Simulation summary

We ran r2SCAN+D3(BJ)-ATM on pyrite platinum pernitride and found that its lowest ω_opt(Γ) (< 0 if imaginary) is 180.6 cm⁻¹, its mean electronic dielectric constant ε_∞ is 17.49, its long-wavelength refractive index n_∞ averaged over polarisation directions is 4.183 and its optical anisotropy Δn (n_e − n_o) is 0.000. When intermetallic Nb5Cr in P4/mmm is calculated with PBEsol, the lowest ω_opt(Γ) (< 0 if imaginary) is 35.53 cm⁻¹. When GaAl5As5Sb in P3m1 is calculated with r2SCAN, the lowest ω_opt(Γ) (< 0 if imaginary) is 43.08 cm⁻¹, the isotropic average of the lattice thermal conductivity tensor at 300 K is 36.16 W/(m K), the in-plane (⊥ c) lattice thermal conductivity at 300 K is 43.71 W/(m K) and the direction-averaged lattice contribution to the thermal conductivity at 300 K with every element isotopically pure is 36.53 W/(m K). We ran MACE-MPA-0 (machine-learned potential) on intermetallic Ta5Co in Cmmm and found that its lowest ω_opt(Γ) (< 0 if imaginary) is 77.81 cm⁻¹. We ran SevenNet-l3i5 (machine-learned potential) on intermetallic Cu5Pd in R32 and found that its lowest ω_opt(Γ) (< 0 if imaginary) is 94.20 cm⁻¹. When intermetallic SrCd2Sn2 in I4/mmm is calculated with LDA, the lowest ω_opt(Γ) (< 0 if imaginary) is -45.86 cm⁻¹. We ran BEEF-vdW on 3R-tantalum diselenide (pressurized to 6 GPa) and found that its lowest ω_opt(Γ) (< 0 if imaginary) is 142.8 cm⁻¹. When KCd2BO3BrCl in R3 is calculated with HSE06, the lowest ω_opt(Γ) (< 0 if imaginary) is 29.46 cm⁻¹. When CaZn2SeO6 in R-3 (fixed CaZn2TeO6 cell) is calculated with r2SCAN+D3(BJ), the lowest ω_opt(Γ) (< 0 if imaginary) is 19.63 cm⁻¹, the mean electronic dielectric constant ε_∞ is 3.875, the long-wavelength refractive index n_∞ averaged over polarisation directions is 1.968 and the optical anisotropy Δn (n_e − n_o) is -0.172. When CuGeP2 in I-42d (+2% isotropic strain within the (001) plane) is calculated with PBEsol, the lowest ω_opt(Γ) (< 0 if imaginary) is 97.26 cm⁻¹. We ran PET-OMAD-S (machine-learned potential) on intermetallic Ti2PdAgAl2 in P-6m2 and found that its lowest ω_opt(Γ) (< 0 if imaginary) is 65.54 cm⁻¹. When cubic titanium carbide (-1% axial strain in the [111] direction) is calculated with MEAM (force field), the lowest ω_opt(Γ) (< 0 if imaginary) is 689.5 cm⁻¹. We ran PBEsol on Pt4NbV3 in I4/mmm and found that its lowest ω_opt(Γ) (< 0 if imaginary) is 71.75 cm⁻¹. When Sr2SeI2 in P-3m1 (fixed Sr2TeI2 cell) is calculated with HSE06+D3, the lowest ω_opt(Γ) (< 0 if imaginary) is 40.53 cm⁻¹. We ran PBEsol on dihafnium nitride in I4_1/amd (fixed Ti2N cell) and found that its lowest ω_opt(Γ) (< 0 if imaginary) is 151.2 cm⁻¹. When SrPdF6 in Fm-3m is calculated with HSE06, the lowest ω_opt(Γ) (< 0 if imaginary) is -39.38 cm⁻¹. When the indium aluminum phosphide In3Al2P5 in I-4m2 (-2% isotropic strain within the (001) plane) is calculated with r2SCAN, the lowest ω_opt(Γ) (< 0 if imaginary) is 56.97 cm⁻¹, the mean electronic dielectric constant ε_∞ is 8.543 and the long-wavelength refractive index n_∞ averaged over polarisation directions is 2.923. When TaBiO5 in P4/n is calculated with r2SCAN, the lowest ω_opt(Γ) (< 0 if imaginary) is 34.07 cm⁻¹. When TeAsCl in P6_3mc (+1.2% axial strain in the [1-100] direction) is calculated with PET-MAD-S 1.6+D3(BJ) (machine-learned potential), the lowest ω_opt(Γ) (< 0 if imaginary) is 27.21 cm⁻¹. We ran PET-MAD-S 1.6+D3(BJ) (machine-learned potential) on SrOBr in C2/m (pressurized to 6 GPa) and found that its lowest ω_opt(Γ) (< 0 if imaginary) is 93.26 cm⁻¹. We ran LDA on Y2SSe2 in R-3m (fixed Bi2SSe2 cell) and found that its lowest ω_opt(Γ) (< 0 if imaginary) is 57.38 cm⁻¹. When the magnesium yttrium carbide MgY3C in Pm-3m (+1% axial strain in the [110] direction) is calculated with PBEsol, the lowest ω_opt(Γ) (< 0 if imaginary) is 101.0 cm⁻¹. When the sodium lithium calcium phosphide Na2Li2CaP2 in R-3m is calculated with SG4, the lowest ω_opt(Γ) (< 0 if imaginary) is 137.0 cm⁻¹. We ran HSE06 on Ga2BNP2 in Cm and found that its lowest ω_opt(Γ) (< 0 if imaginary) is 133.5 cm⁻¹. When KLaS2 in R-3m (-3% uniaxial strain along [1-100]) is calculated with r2SCAN, the lowest ω_opt(Γ) (< 0 if imaginary) is 95.16 cm⁻¹, the mean electronic dielectric constant ε_∞ is 4.376 and the long-wavelength refractive index n_∞ averaged over polarisation directions is 2.092. We ran MACE-MPA-0 (machine-learned potential) on GaAlWO6 in P-31c and found that its lowest ω_opt(Γ) (< 0 if imaginary) is 97.63 cm⁻¹. We ran PBEsol on the vanadium tungsten nitride VWN2 in Pmm2 and found that its lowest ω_opt(Γ) (< 0 if imaginary) is 217.8 cm⁻¹. We ran PET-OMat-S+D3(BJ) (machine-learned potential) on In2Ga2SSe3 in Pm (-2% isotropic strain within the (001) plane) and found that its lowest ω_opt(Γ) (< 0 if imaginary) is 44.99 cm⁻¹. We ran HSE06 on intermetallic FeRh2In in P4/mmm (pressurized to 6 GPa) and found that its lowest ω_opt(Γ) (< 0 if imaginary) is 141.4 cm⁻¹. When Ta3Sc2Zn in P4/mmm is calculated with r2SCAN, the lowest ω_opt(Γ) (< 0 if imaginary) is 53.71 cm⁻¹. We ran PET-MAD-S 1.6 (machine-learned potential) on the francium zinc fluoride Fr2ZnF5 in P4/mmm (+1% axial strain in the [110] direction) and found that its lowest ω_opt(Γ) (< 0 if imaginary) is 38.09 cm⁻¹. We ran MACE-MPA-0 (machine-learned potential) on intermetallic W2Al in I4/mmm and found that its lowest ω_opt(Γ) (< 0 if imaginary) is 121.1 cm⁻¹.